Task: estimate the SCAN result for a substitutional gallium impurity at the aluminum site (GaAl) (site 2 of 5) in Ti₂NbAl₉ in C2/m (1 in 27).
Answer: density of states within about 0.4 eV of the Fermi level 0.340 states/eV per atom

Task: estimate the hybrid DFT (HSE06) result for a neutral N vacancy (next to 1 Al and 3 Ga) in GaAl3N3As in P3m1 (32-atom cell).
Answer: density of states within about 0.4 eV of the Fermi level 0.105 states/eV per atom

Task: estimate the DFT (r2SCAN) result for a substitutional iridium impurity at the titanium site (IrTi) in Ti₃Se₄ in P6₃/m (1 in 12).
Answer: density of states within about 0.4 eV of the Fermi level 0.661 states/eV per atom

Q: What does HSEsol give for a substitutional indium impurity at the silver site (InAg) in PtAgCu₈Al₂ in P1 (1 in 4)?
A: The density of states within about 0.4 eV of the Fermi level is 0.235 states/eV per atom.

Q: What does hybrid DFT (HSE06) give for the neutral aluminum vacancy (VAl) in YAu₆Al in C2/m (32-atom cell)?
A: The density of states within about 0.4 eV of the Fermi level is 0.283 states/eV per atom.

Task: estimate the DFT (r2SCAN) result for Ti3Hf2C2N3 in R-3m.
Answer: density of states within about 0.4 eV of the Fermi level 0.313 states/eV per atom

Task: estimate the DFT (PBEsol) result for FeCoAl2 in P4/mmm.
Answer: density of states within about 0.4 eV of the Fermi level 0.773 states/eV per atom, spin polarisation near the Fermi level -34.58 % and largest spin moment on one atom 0.524 μB

Q: What does hybrid DFT (HSE06) give for HfTiBi in Pnma?
A: The density of states within about 0.4 eV of the Fermi level is 0.510 states/eV per atom.

Task: estimate the r2SCAN+SOC result for a substitutional cadmium impurity at the calcium site (CdCa) in Ca₃TlN in Pm-3m (1 in 24) (remark: doubtful).
Answer: density of states within about 0.4 eV of the Fermi level 0.571 states/eV per atom

Q: What does DFT (r2SCAN) give for Fe substituting for In in rock-salt InP in Fm-3m (6.25% Fe)?
A: The density of states within about 0.4 eV of the Fermi level is 0.455 states/eV per atom.

Q: What does DFT (PBEsol) give for a substitutional cobalt impurity at the copper site (CoCu) in NiCu₂Sn₄ in R-3m (1 in 8)?
A: The density of states within about 0.4 eV of the Fermi level is 0.425 states/eV per atom.

Q: What does DFT (r2SCAN) give for TiTa₃Mn₈ in P3m1?
A: The density of states within about 0.4 eV of the Fermi level is 0.835 states/eV per atom, the spin polarisation near the Fermi level is 30.38 % and the largest spin moment on one atom is 1.490 μB.

Task: estimate the AM05 result for neutral oxygen at an interstitial site (Oᵢ) in Zr₇TaC₄N₄ in Pm (32-atom cell).
Answer: density of states within about 0.4 eV of the Fermi level 0.290 states/eV per atom

Q: What does MS-B86bl give for a substitutional nickel impurity at the cobalt site (NiCo) (site 3 of 3) in Fe₂Co₃Pd in P3m1 (16.7% Ni)?
A: The density of states within about 0.4 eV of the Fermi level is 0.860 states/eV per atom, the spin polarisation near the Fermi level is -61.10 %, the net spin moment of the cell is 20.91 μB and the largest spin moment on one atom is 2.790 μB.

Q: What does AM05 give for neutral antisite copper on the titanium sublattice (CuTi) in Ti₂Cu₃Al₃ in Pmmm (32-atom cell)?
A: The density of states within about 0.4 eV of the Fermi level is 0.679 states/eV per atom.

Task: estimate the DFT (r2SCAN) result for the neutral gold vacancy (VAu) in Y₄Rh₃Au in P4/mmm (32-atom cell).
Answer: density of states within about 0.4 eV of the Fermi level 0.555 states/eV per atom